Simulation summary

rev-vdW-DF2 predicts that Cu2As2O2SSe [P4mm] has an E_f of -0.47 eV per atom. HSE06 gives GaMnV [I4mm, no. 107] (remark: doubtful: it includes the strain energy of another functional's geometry) an E_f of 0.31 eV per atom.